{"formula": "indium(III) chloride", "sg": "Cmcm", "xc": "r²SCAN", "total magnetic moment per atom [μB per atom]": 0.00}
{"formula": "ZrGaAl₂", "sg": "I4/mmm", "xc": "r²SCAN", "total magnetic moment per atom [μB per atom]": 0.00}
{"formula": "CeZnSbO", "sg": "P4/nmm", "xc": "r²SCAN", "remark": "the magnetic order is undecided", "total magnetic moment per atom [μB per atom]": 0.25}
{"formula": "stannite Cu₂HgGeTe₄", "xc": "HSE", "total magnetic moment per atom [μB per atom]": 0.00}
{"formula": "SrZnSnSe4", "sg": "Ama2", "xc": "r²SCAN", "total magnetic moment per atom [μB per atom]": 0.00}
{"formula": "Ag₂CuSbTe₄", "sg": "I4̄2m", "xc": "r2SCAN+rVV10", "total magnetic moment per atom [μB per atom]": 0.00}
{"formula": "Li₂PbGeS₄", "sg": "I4̄2m", "xc": "HSE", "total magnetic moment per atom [μB per atom]": 0.00}
{"formula": "cubic zirconium oxysulfide", "xc": "r²SCAN", "total magnetic moment per atom [μB per atom]": 0.00}